r²SCAN predicts that Sr₅Ga₂Bi (space group I4/mcm) has an elastic stiffness constant C11 of 51.2 GPa, an elastic stiffness constant C12 of 15.1 GPa, an elastic stiffness constant C13 of 19.5 GPa, an elastic stiffness constant C33 of 37.4 GPa, an elastic stiffness constant C44 of 22.6 GPa and an elastic stiffness constant C66 of 23.1 GPa.